First-principles data

Calculations on an O vacancy near the interface of SiO2 on the polar faces of 4H-SiC (0.4 Å into the amorphous SiO2 from interface 2, the C face, (000-1), of 4H-SiC against SiO2, total charge 0, reaction: Si-C + H2O → Si-OH + H-C) with r2SCAN (remark: one path at one site in one model; not checked against measurements) yield a forward barrier of 0.22 eV, a reverse barrier of 3.13 eV and a reaction energy (final less initial state) of -2.92 eV.
With HSE06 on r2SCAN geometries, we obtain for an O atom (bonded to 2 In and 1 Ga; 3.52 Å from the defect) at an O vacancy (charge +2; the missing O was bonded to 1 In, 1 Ga and 2 Zn; nearest metals Ga at 1.9 Å, In at 2.4 Å, Zn at 2.4 Å, Zn at 2.9 Å and Zn at 3.0 Å) in In-Ga-Zn oxide (amorphous, 3:1:2 metal atomic ratio) (remark: such values missed their lab check; a learned potential made the glass; includes a lasting rearrangement of the glass) a quadrupole coupling C_Q of ¹⁷O of 5.41 MHz.
Calculations on the reaction Ti(CH3CH(CH2)CH3)(CH3)Cl2* + H* → Ti(CH3)Cl2* + CH3CH(CH3)CH3* on Al-terminated γ-TiAl(110) with RPBE//rev-vdW-DF2 (remark: a much lower path may exist) yield an activation barrier from the separately adsorbed reactants of 1.14 eV.
Calculations on bis(ethylcyclopentadienyl)ruthenium adsorbed on a full inhibitor layer of ethanol (bound by EtOH → C2H5O* + ½ H2; 6.7 per nm²), less one molecule per cell, on clean (110) surface of tungsten (1.48 nm² surface unit cell, gas-phase pressure of 10 Pa) with transition-state theory on r2SCAN+rVV10 (remark: not checked against measurements; the reference layer relaxed to a lower form; with estimated vibrations) yield a log10 of the equilibrium fractional coverage by the intact molecule, ignoring reactions (250 °C) of -9.3.
With r2SCAN+rVV10//rev-vdW-DF2, we obtain for the reaction Ir(acac)* + O* → Ir(CH3C(O)CC(CH3)O)* + OH* on Ir(211) (acac: acetylacetonate) (remark: the same calculation in rev-vdW-DF2 missed its lab check) an activation barrier from the separately adsorbed reactants of 1.80 eV.
Calculations on tricarbonyl(1,3-cyclohexadiene)ruthenium adsorbed on clean (111) surface of platinum (lateral cell area: 1.07 nm²) with transition-state theory on r2SCAN+rVV10 (remark: its electronic state is in doubt; the adsorbed molecule has a nearly broken bond) yield a Arrhenius activation energy of molecular desorption (250 °C) of 3.16 eV, a log10 of the prefactor of molecular desorption in s⁻¹ (250 °C) of 20.1, a log10 of the rate constant of molecular desorption in s⁻¹ (150 °C) of -17.5, a log10 of the rate constant of molecular desorption in s⁻¹ (250 °C) of -10.3, a log10 of the rate constant of molecular desorption in s⁻¹ (350 °C) of -5.5 and a log10 of the rate constant of molecular desorption in s⁻¹ (450 °C) of -2.0.
Calculations on interstitial H in amorphous In-Ga-Zn oxide (In:Ga:Zn = 4:2:3) (168-atom sample no. 5, Fermi level at the conduction band minimum, against ½H2) with HSE06 (remark: a learned potential made the glass; not checked against measurements; the trap may ionise in a larger cell; includes a lasting rearrangement of the glass) yield a formation energy at the most stable site (charge -1, as a hydroxyl beside two trapped electrons) of 0.38 eV.
Calculations on one H2O molecule in glassy Sc$_2$O$_3$ (guest in the most stable position of one cell, its centre 1.58 Å from the nearest atom of the empty glass, nearest guest–host pair H–O at 1.40 Å) with rev-vdW-DF2 on r2SCAN+rVV10 geometries (remark: not checked against measurements; a learned potential made the glass; bonds of the glass change; for the intact gas, which may also react with the glass) yield a solution energy (from the free gas, negative if bound) of -0.32 eV.
With ωB97M-V, we obtain for the gas-phase reaction MoOCl4 + NH3 → MoOCl3(NH2) + HCl a magnitude of the transition state's imaginary frequency of 276 cm-1, a N-H distance in the transition state (breaking bond) of 1.180 Å, a Mo-Cl distance in the transition state (breaking bond) of 3.512 Å, a Cl-H distance in the transition state (forming bond) of 1.659 Å and a Mo-N distance in the transition state (forming bond) of 2.138 Å.
With RPBE//rev-vdW-DF2, we obtain for CH$_2$CH(O)CHCH on Mo(110) (remark: the same calculation in rev-vdW-DF2 missed its lab check) a formation energy (against CH4(g), H2O(g) and H2(g)) of 4.10 eV.
Calculations on a surface Si atom (bonded to 3 Si, and to O of the adsorbate; 0.4 Å below the adsorbate-free surface's top heavy atom) beside intact adsorbed SiMe3(OMe) on bare Si(100) p(2×2) surface with tilted dimers (surface coverage 0.85 nm⁻²) with r2SCAN on r2SCAN+rVV10 geometries (remark: at best metastable, as a reacted form is lower) yield a Bader charge of Si (ground state) of 0.27 e and a Bader charge of Si (with the core hole, counting its charge) of -0.48 e.
Calculations on the aqueous conversion of [Ce(HO2)(H2O)7]³⁺ (distorted capped square antiprismatic, singlet, ligand bound by 1 O and 1 OH, protonated at coordinated O) to [Ce(HO2)(H2O)6]³⁺ (square antiprismatic, singlet, ligand bound by 1 O and 1 OH, protonated at coordinated O) (balanced by liquid water; ligand, in any protonation state: peroxide) with PBE0-D3(BJ)/SMD//B3LYP-D4 with no outer waters (remark: not checked against measurements) yield a standard Gibbs energy change at 25 °C of 3.1 kJ/mol.